Simulation summary

Compound & Space group & System & experimental value & Functional & Remark & Result \\
\hline
Pt5 Se9 Te1 & Cm & - & - & rev-vdW-DF2 & - & electronic DOS in a window of about ±0.4 eV centered on the Fermi energy 0.323 states/eV per atom \\
CrAsS2 & C2/m & - & - & DFT-PBEsol & doubtful: it relaxed to a cell whose proportions differ from the given one's by over 8% & electronic DOS in a window of about ±0.4 eV centered on the Fermi energy 0.553 states/eV per atom; max. Γ phonon freq. (computed cell) 351.6 1/cm; maximum atom-resolved spin moment 2.518 μ_B \\
Au2 Ni1 Pd3 & P4/mmm & ↑↓↑↓ spin stacking of (100) planes & - & BLYP & - & electronic DOS in a window of about ±0.4 eV centered on the Fermi energy 1.089 states/eV per atom; maximum atom-resolved spin moment 0.683 μ_B \\
N5 Nb1 Zr5 & C2/m & - & - & DFT-r2SCAN & - & electronic DOS in a window of about ±0.4 eV centered on the Fermi energy 0.417 states/eV per atom \\
TiV2AlC2 & P63/mmc & - & - & DFT (LDA) & - & electronic DOS in a window of about ±0.4 eV centered on the Fermi energy 0.431 states/eV per atom \\
Fe1 N2 Sr1 & Cmce & - & - & mBEEF & - & electronic DOS in a window of about ±0.4 eV centered on the Fermi energy 0.606 states/eV per atom \\
Ga6 N1 Sb5 & P3m1 & - & - & OFR2 & - & electronic DOS in a window of about ±0.4 eV centered on the Fermi energy 0.139 states/eV per atom \\
Fe4 Mn1 Pd4 Pt3 & Pmmm & - & - & optB86b-vdW & not the ground state & electronic DOS in a window of about ±0.4 eV centered on the Fermi energy 0.954 states/eV per atom; DOS spin polarization near E$_{F}$ -50.16 %; maximum atom-resolved spin moment 3.664 μ_B \\
Al3 Ga1 In4 Zr8 & I4/mmm & - & - & LAK & - & electronic DOS in a window of about ±0.4 eV centered on the Fermi energy 0.554 states/eV per atom \\
Pb2 Ta1 & Fddd & - & - & vdW-DF-cx & - & electronic DOS in a window of about ±0.4 eV centered on the Fermi energy 0.541 states/eV per atom \\
Al1 Ir2 Zn1 & P4$_{2}$/mmc & - & - & DFT-HSE06 & doubtful & electronic DOS in a window of about ±0.4 eV centered on the Fermi energy 0.159 states/eV per atom \\
N7 Ru3 Ti2 Zr2 & R3m & (0001) biaxial strain, ε$_{∥}$ = -1.5%, ε$_{⊥}$ = 0 & - & r2SCAN+SOC & - & electronic DOS in a window of about ±0.4 eV centered on the Fermi energy 0.315 states/eV per atom \\
W5Se6Te4 & P-3m1 & on the lattice of Pt5Se6Te4 & - & HISS & - & electronic DOS in a window of about ±0.4 eV centered on the Fermi energy 0.507 states/eV per atom \\
mu-Nb$_{7}$Co$_{6}$ & - & +2% [1-100] uniaxial strain & - & MS-B86bl & - & electronic DOS in a window of about ±0.4 eV centered on the Fermi energy 1.007 states/eV per atom \\
Co5CuIn6 & Cmmm & - & - & DFT-HSE06 & - & electronic DOS in a window of about ±0.4 eV centered on the Fermi energy 0.299 states/eV per atom; DOS spin polarization near E$_{F}$ -43.74 %; maximum atom-resolved spin moment 1.783 μ_B \\
O6 Ru2 V1 & Cmmm & - & - & DFT-HSE06 & - & electronic DOS in a window of about ±0.4 eV centered on the Fermi energy 0.229 states/eV per atom \\
Hf5 S1 Se4 Te5 & P3m1 & same cell size and shape as Pt$_{5}$SSe$_{4}$Te$_{5}$ & - & DFT-HSE06 & - & electronic DOS in a window of about ±0.4 eV centered on the Fermi energy 0.159 states/eV per atom \\
Ag3 Au2 Mg2 Pd5 & Cm & at 7.5 GPa & - & WC & - & electronic DOS in a window of about ±0.4 eV centered on the Fermi energy 0.346 states/eV per atom \\
TaNbMo14 & Cmmm & - & - & SG4 & - & electronic DOS in a window of about ±0.4 eV centered on the Fermi energy 0.576 states/eV per atom \\
La8Pd2Ag & C2/m & - & - & DFT-r2SCAN & - & electronic DOS in a window of about ±0.4 eV centered on the Fermi energy 1.018 states/eV per atom \\
Y4BiTe3 & P2/c & - & - & DFT (LDA) & - & electronic DOS in a window of about ±0.4 eV centered on the Fermi energy 0.526 states/eV per atom \\
Fe2TiO4 & Fd-3m & - & Fe2TiO4 (phase not stated): ordered moment 4.2 μB (for Fe, 4.2 K) & r2SCAN+rVV10 & - & electronic DOS in a window of about ±0.4 eV centered on the Fermi energy 0.439 states/eV per atom; DOS spin polarization near E$_{F}$ -100 %; maximum atom-resolved spin moment 3.650 μ_B \\
Ag3 Ge1 S4 & Pmn2$_{1}$ & +2% [001] uniaxial strain & - & DFT-r2SCAN & - & electronic DOS in a window of about ±0.4 eV centered on the Fermi energy 0.584 states/eV per atom; elastic strain energy 1.601 meV/atom; tension-positive uniaxial stress 1.189 GPa \\
Mo8 Nb1 W2 & C2/m & -0.8% isotropic strain within the (010) plane & - & HSE03 & - & electronic DOS in a window of about ±0.4 eV centered on the Fermi energy 0.430 states/eV per atom; elastic strain energy 3.734 meV/atom; average in-plane stress (tensile positive) -4.834 GPa \\